{"formula": "CsBa₅Ta₄Nb₂O₁₈", "sg": "P4/mmm", "xc": "DFT (r2SCAN)", "theoretical density [g/cc]": 8.11, "energy relative to the most stable decomposition products [meV per atom]": 46, "cohesive energy per atom [eV/atom]": 6.63, "DOS at EF [per eV per atom]": 0.22}